4H-carborundum, point defect Ni<sub>Si</sub>, 4H polytype, charge 0, spin 1, on the hexagonal site of Si, about Cs symmetry, nucleus: Ni with 4 C at 1.95 to 1.97 Å, part of the defect and with the most spin / r2SCAN on HSE06 geometries (remark: transition-metal guests' couplings missed their lab check; much of the isotropic part may be the PAW potential's error; the orbital term is left out, and may be large) / A<sub>iso</sub>(⁶¹Ni) 30.6 MHz